Simulation summary

* AlRu (space group Pm-3m), randomly distributed Ni_Ru substitutional defects, 2.8 defects per 100 lattice sites, i.e. 6% of the Ru sublattice: DFT (PBEsol) Fermi-level DOS per atom 0.76 states/(eV atom)
* TaN (space group Fm-3m), randomly distributed Cl_N substitutional defects, 12.0 defects per 100 lattice sites, i.e. 24% of the N sublattice: LDA on PBEsol geometries (remark: the perfect host distorts too; the lattice partly rebuilt itself on relaxing; a cell changed shape, which a film might not allow; not fully relaxed) Fermi-level DOS per atom 0.36 states/(eV atom)
* ScAl3 (space group Pm-3m), freestanding [110]-oriented nanowire, 2.03 nm in diameter,, 110 atoms per unit cell, composition Al82Sc28: DFT (r2SCAN) (remark: a slightly lower magnetic state may exist) Fermi-level DOS per atom 0.537 states/(eV atom)
* ScAl2 (space group Fd-3m), freestanding [110]-oriented nanowire, 0.62 nm in diameter,, 9 atoms per unit cell, composition Al6Sc3: RPBE on rescaled r2SCAN geometries (remark: functionals differ widely on its moments) Fermi-level DOS per atom 0.695 states/(eV atom)